Calculations on BiP<sub>3</sub>O<sub>9</sub> in P2<sub>1</sub>/c (temp. 300 K) with DFT (r2SCAN) yield a heat-capacity-weighted anharmonic phonon linewidth as a percentage of frequency of 2.3.

Calculations on the 197Au Mössbauer spectrum of Li<sub>4</sub>AuI<sub>5</sub> in R3m with r2SCAN+rVV10 yield a QS(Au) of 0.07 mm/s, a principal EFG component V<sub>zz</sub> at the Au site of 0.67 ×10²¹ V/m² and an EFG asymmetry parameter η at the Au site of 0.00.

Calculations on holes in Ga2O3 in Pbcn with HSE06 + spin-orbit coupling yield an absolute Seebeck coefficient S(T = 300 K) at doping level N = 1e+18 cm⁻³ of 800 μV/K, an absolute Seebeck coefficient S(T = 300 K) at doping level N = 1e+19 cm⁻³ of 602 μV/K, an absolute Seebeck coefficient S(T = 300 K) at doping level N = 1e+20 cm⁻³ of 405 μV/K and an absolute Seebeck coefficient S(T = 300 K) at doping level N = 1e+21 cm⁻³ of 216 μV/K.

With DFT (r2SCAN), we obtain for Bi<sub>4</sub>Ir<sub>6</sub>O<sub>19</sub> in I23 an rms vibrational amplitude of bismuth along a single axis at T = 298 K of 0.135 Å, an rms vibrational amplitude of iridium along a single axis at T = 298 K of 0.057 Å and an rms vibrational amplitude of oxygen along a single axis at T = 298 K of 0.084 Å.

Calculations on Al<sub>Ge</sub> in GeAs<sub>2</sub>O<sub>4</sub> in P2<sub>1</sub>/c (growth conditions giving the lowest defect formation energy) with r2SCAN with HSE06 band edges yield a charge-state +1 formation energy (E<sub>F</sub> at the VB maximum) of -0.36 eV.

With r2SCAN + spin-orbit coupling, we obtain for Ge2Sb2S5 in P-3m1 (remark: The undoped crystal's own electrons and holes change the coefficient by 10 μV/K or more up to 10²⁰ per cm³ at 300 K, up to 10²⁰ at 600 K and up to 10²¹ at 900 K, and the second set's often at heavier doping and lower temperature too. Those values, of which some even have their sign reversed, hang on the overlap, and on giving electrons and holes the same relaxation time. r2SCAN can close a real gap. HSE06 gives these bands a gap of 0.07 eV) a Seebeck coefficient S<sub>c</sub> of the undoped material at 900 K of -19 μV/K.

Calculations on As<sub>2</sub>P in P1 with DFT (r2SCAN) yield a distance to the convex hull of 65 meV per atom.

Calculations on La4RuAu3 in P4/mmm with DFT (r2SCAN) yield a Néel temperature of 178 K, a mean-field ordering temperature of 244 K, a Curie–Weiss temperature of 236 K and a width of the magnon spectrum of 576 meV.